Computed values

When a Cl atom (bonded to Ti of the surface) of the adsorbed product of the step HfCl4 → HfCl3* + Cl* on clean rutile TiO₂(110) (surface coverage 0.87 nm⁻²) is calculated with r2SCAN+rVV10 (remark: the product may have lower forms), the Cl(adsorbate)-Ti(surface) bond distance is 2.21 Å and the height above the topmost non-hydrogen atom of the adsorbate-free surface is 1.3 Å.

When a surface Si atom (bonded to 3 Co and 3 Si, and to Br of the adsorbate; level with the adsorbate-free surface's top heavy atom) beside reacted HBr (split into Br (on Co and Si) and H (on Co)) on adsorbate-free (111) surface of CoSi₂ with Si/Co/Si as its top three atomic layers (surface coverage 0.91 nm⁻²) is calculated with RPBE ΔSCF on r2SCAN+rVV10 geometries (remark: its lab check passed, but had no case like this; other products may be lower), the Si 2p3/2 BE (vs. E_F, one-point calibration to experiment) is 99.52 eV and the Si 2p3/2 CLS relative to the substrate component is 0.02 eV.

When sigma-5 (210)[001] symmetric tilt grain boundary in fcc Cu with Ge impurity (solute coverage of one atom per 0.86 nm²) is calculated with r2SCAN meta-GGA (remark: not checked against measurements), the ΔE_seg,FS from substitutional bulk Cu, minimum-energy site on either fracture surface, negative if bound is -1.00 eV.

When the gas-phase ion-pair formation e⁻ + SiMe(OH)2 → SiMe(OH)⁺ + OH⁻ + e⁻ is calculated with r2SCAN-D4//ωB97X-D3(BJ) (remark: not checked against measurements), the 0 K thermochemical threshold energy is 10.40 eV.

When interstitial O in amorphous InGaZnO₄ (cooling rate of 3 × 10¹² K/s) (where, in charge state 0, a peroxide bond joins an O bound to Zn (2.05 Å) and In (2.24, 2.26 Å) with an O bound to In (2.13, 2.17 Å), E_F at the conduction band bottom, referenced to half the energy of O₂) is calculated with DD-PBE0 (remark: a learned potential made the glass; not checked against measurements, and a related check on crystals missed; one site in one model; includes a lasting rearrangement of the glass), the E_f (q = -2) is -1.69 eV.

We ran PBE0-D3(BJ)/SMD//B3LYP-D4 on the aqueous cleavage of the Si-O bond of SiH(SiH3)2-OH (a cluster model of silicon) by HF with H3O⁺ (3 further explicit waters, etchant at 1 mol/L, its parts already together, associative path) (remark: this method missed its lab check; no saddle was found, so a constrained structure stands in for it) and found that its ΔG‡(TS2) with respect to the separated reactants for Si–O bond scission at 25 °C is 36.4 kJ/mol.

We ran r2SCAN+rVV10 on one N2 molecule in amorphous SiCN:H dielectric whose H atomic fraction is 39% (represented by Si₃₆N₂₂C₂₈H₅₄) (at the transition state in the bottleneck of one simulation cell, centered 2.04 Å from the nearest atom of the unperturbed glass, shortest contact N···H 2.09 Å) (remark: the glass is a bond-switching model; the top is approximate, as no saddle converged) and found that its largest harmonic wavenumber of the guest species with the host immobilized is 2470 cm⁻¹, its 2nd highest guest harmonic frequency in the frozen-host approximation is 220 cm⁻¹, its 3rd highest harmonic frequency from the guest-only partial Hessian is 220 cm⁻¹, its harmonic vibrational frequency of the guest's 4th highest mode with the glass atoms frozen is 180 cm⁻¹ and its harmonic vibrational frequency of the guest's 5th highest mode with the glass atoms frozen is 140 cm⁻¹.

When cubic Laves phase SrPt₂ (r2SCAN-relaxed structure) is calculated with r2SCAN + Boltzmann transport with a constant mean free path (remark: not checked against measurements), the three-axis average of the transverse orbital MR at a field-mean free path product of 100 T nm is 1.5 %, the three-axis average of the transverse orbital MR at a field-mean free path product of 1000 T nm is 51 %, the relative resistivity change from orbital motion in a longitudinal magnetic field, averaged over three axes at Bℓ = 100 T nm is 0.82 % and the relative resistivity change from orbital motion in a longitudinal magnetic field, averaged over three axes at Bℓ = 1000 T nm is 19 %.

We ran CCSD(T)//ωB97X-D3(BJ) on the gas-phase dissociative electron attachment e⁻ + GeMe(NMe2) → GeMe + NMe2⁻ (remark: not checked against measurements) and found that its 0 K thermochemical threshold energy is 2.88 eV.

We ran LAK on r2SCAN geometries on Ga-substituted SiGe (F-43m, 3.12% Ga occupancy on the Ge site, 7.3×10²⁰ cm⁻³) (periodically doped ordered alloy, neutral impurities, r2SCAN cell parameters from before doping, excluding SOC) (remark: not checked against measurements) and found that its E_F depth below E_V (undoped host in the RBA, same hole density p) is 0.289 eV and its density of states at the Fermi energy for a rigid-band model of the pristine host with equal hole density is 4.1e+21 per eV per cm³.

When hfac ligand loss on Rh(111) (RhO(hfac)* → RhO* + hfac*) (hfac: hexafluoroacetylacetonate) is calculated with RPBE//rev-vdW-DF2, the activation energy (E_a) relative to the adsorbed reactant state is 0.91 eV.

We ran RPBE on r2SCAN+rVV10 geometries on one Li atom on free-standing pristine monolayer 1H-MoSe2 (remark: not checked against measurements) and found that its energy barrier for passing through the monolayer from the landing site is 2.73 eV.

When the gas-phase reaction SiCl(CH₃)₃ + SiH₃N(CH₃)₂ → SiCl(CH₃)₂(N(CH₃)₂) + SiH₃CH₃ is calculated with r2SCAN-D4//ωB97X-D3(BJ) (remark: not checked against measurements), the ΔH_r(T = 298 K) is -15.8 kJ/mol.

We ran HSE06 on r2SCAN+rVV10 geometries on the 180° domain wall on (31-40) in wurtzite SiC (an IDB* with a kink every 3½ cells, whose step moves those kinks, at +2% biaxial strain across the polar axis) (remark: not checked against measurements) and found that its domain wall energy per unit area is 481.1 mJ/m² and its domain-wall migration barrier per unit area is 262.3 mJ/m².

When methanesulfonic acid adsorbed on pristine TiN(100) (1.16 nm² surface unit cell) is calculated with transition-state theory on optB88-vdW//r2SCAN+rVV10 (remark: not checked against measurements), the Arrhenius activation energy for molecular desorption (250 °C) is 0.83 eV, the log10 of the molecular desorption rate constant in s⁻¹ at 150 °C is 7.1, the log10 of the molecular desorption rate constant in s⁻¹ at 250 °C is 9.1, the log10 of the molecular desorption rate constant in s⁻¹ at 350 °C is 10.3 and the log10 of the molecular desorption rate constant in s⁻¹ at 450 °C is 11.2.

When the gas-phase reaction Co(iPr-dad)2 → Co(CH3CH(CH3)NCHCHNH)(iPr-dad) + CH3CHCH2 (iPr-dad: 1,4-diisopropyl-1,4-diazabutadiene) is calculated with optB88-vdW//PBE0-D3(BJ) (remark: not checked against measurements), the ΔH_r(T = 298 K) is 84.4 kJ/mol.

When gaseous Si(NMe2)3(O2CH) is calculated with PBE0-D3(BJ), the central-atom-to-ligand Si-N distance is 1.699 Å, the minimum Si-O distance from the central atom to a ligand is 1.712 Å, the longest silicon-oxygen distance from centre to ligand is 3.089 Å, the intrinsic atomic orbital (IAO) charge of the central Si atom is 1.56 e and the atoms-in-molecules (AIM) charge of the central Si atom is 3.18 e.

When randomly distributed substitutional Li on Al sites in LiAl in Fd3̄m, no. 227 (6.2 defects per 100 lattice sites, i.e. 12% of the Al sublattice) is calculated with r2SCAN on PBEsol geometries, the rough proportion of the projected density of states (PDOS) at the Fermi energy due to lithium is 37 % and the rough proportion of the projected density of states (PDOS) at the Fermi energy due to aluminum is 63 %.

We ran DFT-LDA on cation-deficient wurtzite ZnO with 4.17% of cation sites vacant to compensate Hf on 4.17% of cation sites (0 GPa, Zn₄₄Hf₂O₄₈ quasirandom supercell, single configuration) (remark: not checked against measurements) and found that its v_L along c at constant D is 5.63 km/s.

When the reaction O-H* + MoOF4 → O-MoF4(OH)* on OH-terminated a-MoO₃ (4.1 OH/nm²) as a model for molybdenum native oxide (cell footprint 1.46 nm², gas pressure set to 10 Pa) is calculated with transition-state theory on rev-vdW-DF2//r2SCAN+rVV10 (remark: this method missed its lab check on sticking probabilities; an upper limit; from a constrained structure, not a true saddle; one patch of a glass that a learned potential made; with estimated vibrations), the log10 of the forward rate constant from the adsorbed state (s⁻¹) at 250 °C is 4.0.

We ran rev-vdW-DF2 on the reaction Ti(N(CH3)2)Cl2* → Ti(N(CH3)2)Cl* + Cl* on Al-terminated Al3Ti(110) (remark: this method puts whole depositions too far uphill; the program warned about an electronic state) and found that its reaction energy with each species adsorbed separately is 0.38 eV.

When Hf on Si's site in beta-Si3N4 in P63/m is calculated with DD-RSH-CAM (remark: spin-orbit coupling matters here, and is left out; less sure for a partly filled d or f shell; the carriers may be the host's own; a charge may not be stable), the (2-/4-) CTL above the VBM is 6.30 eV and the (2-/4-) CTL below the CBM is 0.58 eV.

When the second intermediate in the aqueous cleavage of the Si-O bond of Si(OSiH3)(OH)2-OSiH3 (a cluster model of SiO2) by HF with H3PO4 (3 further explicit waters, etchant at 1 mol/L, its parts already together, associative path; at this point: adduct) is calculated with B3LYP-D4/C-PCM, the interatomic distance r(Si-O) for the bond to the departing group is 1.887 Å, the length of the new Si-F bond is 1.700 Å and the ∠(new ligand–central atom–leaving group) is 178 degrees.

We ran rev-vdW-DF2 on SiH2Cl2 adsorbed on bare C54-TiSi2(001) (coverage 0.64 per nm², intact) (remark: may include a relaxation of the slab itself; the thin slab distorts; the surface is metastable, as it has a lower form; at best metastable, as a reacted form is lower in r2SCAN+rVV10) and found that its minimum Si-Ti distance between adsorbate Si and surface Ti is 2.58 Å.

We ran r2SCAN+rVV10 on a ferroelectric o-phase (Pca21) Hf₀.₅Zr₀.₅O₂ (001) layer between two grounded Hf-terminated HfN (111) contacts (8 cation planes thick, ordered alloy, rock-salt HfN strained to fit the film, abrupt single-domain model, polarization counted from cubic fluorite, planes counted from the interface that the polarization points away from) (remark: not checked against measurements; the electrode is strained by up to 5.3%; the film became distorted at an interface) and found that its Fermi-level density of states of cation layer 1 is 0.21 per eV per cation, its Fermi-level density of states of cation layer 2 is 0.019 per eV per cation, its Fermi-level density of states of cation layer 3 is 0.0015 per eV per cation, its Fermi-level density of states of cation layer 4 is 0.00033 per eV per cation, its Fermi-level density of states of cation layer 5 is 0.00093 per eV per cation and its Fermi-level density of states of cation layer 6 is 0.013 per eV per cation.

We ran r2SCAN meta-GGA on an extra Mo atom in amorphous SiO2 (charge +1, mean over cells' lowest sites) (remark: a learned potential made the glass) and found that its Bader charge of Mo is 1.14 e and its M_tot is 4 μ_B.

When a C atom (in C5HF6O2; bonded to O and 2 C; one of 2 alike) of reacted hexafluoroacetylacetone (enol) (split into C5HF6O2 (on Mo) and H (on O)) on Mo(110), with half a layer of O in threefold hollows (2×1) (coverage 0.89 per nm²) is calculated with r2SCAN+rVV10 (remark: other products may be lower), the length of the C–O bond is 1.35 Å, the smallest bonded C–C distance is 1.38 Å, the maximum C–C bond length is 1.50 Å and the height above the topmost non-hydrogen atom of the adsorbate-free surface is 1.8 Å.

When polar Pca2₁ ZrO₂ containing Mg on 3.12% of cation sites together with compensating O-site vacancies on 1.56% of O sites ((001) film, biaxial strain ε = 0%, one Zr₃₁MgO₆₃ quasirandom cell, lowest-lying unconstrained +P to −P path found, 32 f.u.) is calculated with r2SCAN meta-GGA (remark: not checked against measurements; the path passes a structure below both polar states), the energy barrier for polarization reversal is 30.5 meV per formula unit.

When polar orthorhombic (Pca21) ZrO2 with Ga on 6.25% of the cation sites and compensating vacancies on 1.56% of the O sites ((001) film at +3% biaxial strain, one quasi-random Zr30Ga2O63 cell, single domain, axis 1 the long one and 3 along the polarization as counted from fluorite) is calculated with DFT (PBEsol) (remark: not checked against measurements; the polar phase is strongly distorted), the piezoelectric stress coefficient e33 is -2.15 C m⁻², the piezoelectric stress coefficient e31 is -3.04 C m⁻², the piezoelectric stress coefficient e32 is -2.14 C m⁻², the piezoelectric stress coefficient e15 is -0.62 C m⁻² and the piezoelectric stress coefficient e24 is 0.68 C m⁻².

When gaseous Ir(NMe2)2 (name: bis(dimethylamido)iridium) is calculated with PBE0-D3(BJ)//ωB97X-D3(BJ) (remark: not checked against measurements; a ground state's spin is unsure), the adiabatic ionization potential is 6.97 eV.

We ran r2SCAN+rVV10 on the reaction GeH2(g) → GeH2* (addition to dangling bonds; the Ge atom bridges the two sites) at neighbouring atoms of two dimers in one row (bare Ge and bare Ge) on clean Si(001) 2×1 (surface cell area 2.36 nm²) (remark: this method missed its lab check on barriers; a state with two lone dangling bonds may have a lower, spin-polarized form; no saddle was found) and found that its E_a from the start of the path is 0.00 eV.

We ran rev-vdW-DF2 on a tetragonal MoSi₂(112) slab with one atom of its terminating Si plane replaced by Ga (remark: this method missed its lab check on pure metals) and found that its substitution energy E_sub with GaH₃ gas minus 3/2 H₂ as the Ga reservoir and solid Si as the Si reservoir is -1.79 eV and its energy of segregation from the corresponding site 4.4 Å deep to this site (negative if favorable) is -0.91 eV.